DFT results

With r²SCAN, we obtain for cubic double perovskite Ba$_{2}$MgWO$_{6}$ a formation energy from the elements of -3.02 eV per atom.
With r2SCAN+D4, we obtain for kyawthuite (BiSbO$_{4}$) a formation energy from the elements of -1.58 eV per atom.
Calculations on tetragonal Na3PS4 (space group P-421c) with HSE06 yield a formation energy from the elements of -0.98 eV per atom.
When ZrO2 (monoclinic, P21/c) is measured, the formation enthalpy is -258.1 kcal/mol. Calculations on tetragonal ZrO$_{2}$ with PBE0 yield a formation energy from the elements of -3.58 eV per atom.